Simulation summary

Zn<sub>3</sub>Rh<sub>4</sub>Ti [I4/mmm, tetragonal]
functional: r2SCAN meta-GGA
mean Bader atomic volume of titanium: 8.9 Å3
mean Bader atomic volume of rhodium: 16.8 Å3
mean Bader atomic volume of zinc: 10.7 Å3

Ca12Pd6Sn [Im-3]
functional: r2SCAN meta-GGA
mean Bader atomic volume of calcium: 18.0 Å3
mean Bader atomic volume of palladium: 40.9 Å3
mean Bader atomic volume of tin: 69.3 Å3

NpH3 [Cmc21]
functional: r2SCAN meta-GGA
mean Bader atomic volume of neptunium: 19.6 Å3
mean Bader atomic volume of hydrogen: 7.2 Å3

Bi<sub>3</sub>Sn<sub>2</sub>In<sub>7</sub> [P2/m, monoclinic]
functional: r2SCAN+rVV10
mean Bader atomic volume of indium: 26.3 Å3
mean Bader atomic volume of tin: 28.7 Å3
mean Bader atomic volume of bismuth: 31.3 Å3

C<sub>8</sub>H<sub>12</sub>Br<sub>4</sub>Se [P-1, triclinic]
functional: r2SCAN+rVV10
mean Bader atomic volume of carbon: 7.9 Å3
mean Bader atomic volume of hydrogen: 5.9 Å3
mean Bader atomic volume of selenium: 25.5 Å3
mean Bader atomic volume of bromine: 35.8 Å3

Pd<sub>4</sub>MnSr<sub>2</sub>Ge<sub>3</sub> [P-4m2, tetragonal]
functional: r2SCAN meta-GGA
mean Bader atomic volume of strontium: 18.1 Å3
mean Bader atomic volume of manganese: 14.7 Å3
mean Bader atomic volume of palladium: 22.2 Å3
mean Bader atomic volume of germanium: 19.4 Å3

TaRbFr<sub>2</sub>Te<sub>4</sub> [I-42m, tetragonal]
functional: r2SCAN+rVV10
mean Bader atomic volume of francium: 45.9 Å3
mean Bader atomic volume of rubidium: 32.4 Å3
mean Bader atomic volume of tantalum: 19.2 Å3
mean Bader atomic volume of tellurium: 57.5 Å3

Cu<sub>3</sub>NaF<sub>7</sub> [C2/c, monoclinic]
functional: r2SCAN+U
mean Bader atomic volume of sodium: 8.6 Å3
mean Bader atomic volume of copper: 9.6 Å3
mean Bader atomic volume of fluorine: 13.3 Å3

Pt<sub>4</sub>Pd [Immm, orthorhombic]
functional: r2SCAN meta-GGA
mean Bader atomic volume of palladium: 13.7 Å3
mean Bader atomic volume of platinum: 15.6 Å3

Zn<sub>13</sub>Nb [C2/m, monoclinic]
functional: r2SCAN meta-GGA
mean Bader atomic volume of niobium: 15.2 Å3
mean Bader atomic volume of zinc: 15.5 Å3

Ag8GeS6 [Pmn21]
functional: r2SCAN meta-GGA
mean Bader atomic volume of silver: 19.1 Å3
mean Bader atomic volume of germanium: 12.4 Å3
mean Bader atomic volume of sulfur: 22.8 Å3

CaVO<sub>5</sub>As [P2<sub>1</sub>, monoclinic]
functional: r2SCAN meta-GGA
mean Bader atomic volume of calcium: 12.3 Å3
mean Bader atomic volume of vanadium: 8.0 Å3
mean Bader atomic volume of arsenic: 7.5 Å3
mean Bader atomic volume of oxygen: 14.1 Å3

Mn<sub>3</sub>KCs<sub>2</sub>Cl<sub>9</sub> [R3m, rhombohedral]
functional: r2SCAN+U+rVV10
mean Bader atomic volume of cesium: 35.5 Å3
mean Bader atomic volume of potassium: 24.3 Å3
mean Bader atomic volume of manganese: 10.9 Å3
mean Bader atomic volume of chlorine: 30.3 Å3

Pd<sub>5</sub>RhLa<sub>6</sub> [Immm, orthorhombic]
functional: r2SCAN meta-GGA
mean Bader atomic volume of lanthanum: 22.0 Å3
mean Bader atomic volume of rhodium: 27.1 Å3
mean Bader atomic volume of palladium: 26.6 Å3

Fe<sub>4</sub>TiZr [P-3m1, trigonal]
functional: r2SCAN meta-GGA
mean Bader atomic volume of zirconium: 14.2 Å3
mean Bader atomic volume of titanium: 11.3 Å3
mean Bader atomic volume of iron: 14.8 Å3

CaIrZnAl [Cmc21]
functional: r2SCAN meta-GGA
mean Bader atomic volume of calcium: 14.3 Å3
mean Bader atomic volume of iridium: 33.2 Å3
mean Bader atomic volume of zinc: 18.8 Å3
mean Bader atomic volume of aluminum: 12.4 Å3

Os<sub>3</sub>ZrBa<sub>4</sub>O<sub>12</sub> [R-3m, rhombohedral]
functional: r2SCAN meta-GGA
mean Bader atomic volume of barium: 22.4 Å3
mean Bader atomic volume of zirconium: 9.9 Å3
mean Bader atomic volume of osmium: 11.4 Å3
mean Bader atomic volume of oxygen: 12.6 Å3

SrGeIrO<sub>5</sub> [C2/c, monoclinic]
functional: r2SCAN meta-GGA
mean Bader atomic volume of strontium: 16.0 Å3
mean Bader atomic volume of germanium: 7.9 Å3
mean Bader atomic volume of iridium: 12.5 Å3
mean Bader atomic volume of oxygen: 13.2 Å3

CrBeDy<sub>3</sub>S<sub>7</sub> [P6<sub>3</sub>, hexagonal]
functional: r2SCAN meta-GGA
mean Bader atomic volume of dysprosium: 15.6 Å3
mean Bader atomic volume of beryllium: 2.0 Å3
mean Bader atomic volume of chromium: 9.4 Å3
mean Bader atomic volume of sulfur: 25.6 Å3

C16H14Br2CuN2O4 [C2/c]
functional: r2SCAN+rVV10
mean Bader atomic volume of nitrogen: 11.3 Å3
mean Bader atomic volume of hydrogen: 6.5 Å3
mean Bader atomic volume of copper: 11.2 Å3
mean Bader atomic volume of carbon: 9.5 Å3
mean Bader atomic volume of oxygen: 13.4 Å3
mean Bader atomic volume of bromine: 34.2 Å3

Na4ReN3 [Cc]
functional: r2SCAN meta-GGA
mean Bader atomic volume of sodium: 9.6 Å3
mean Bader atomic volume of rhenium: 25.3 Å3
mean Bader atomic volume of nitrogen: 22.3 Å3

Mg2AgAu4In [R-3m]
functional: r2SCAN meta-GGA
mean Bader atomic volume of magnesium: 5.8 Å3
mean Bader atomic volume of silver: 16.9 Å3
mean Bader atomic volume of gold: 24.7 Å3
mean Bader atomic volume of indium: 16.8 Å3

Ru<sub>2</sub>ZrSc<sub>3</sub> [P4/mmm, tetragonal]
functional: r2SCAN meta-GGA
mean Bader atomic volume of scandium: 11.3 Å3
mean Bader atomic volume of zirconium: 29.7 Å3
mean Bader atomic volume of ruthenium: 25.0 Å3

CsTl3Cl6 [P21/c]
functional: r2SCAN+rVV10
mean Bader atomic volume of cesium: 38.5 Å3
mean Bader atomic volume of thallium: 27.3 Å3
mean Bader atomic volume of chlorine: 32.3 Å3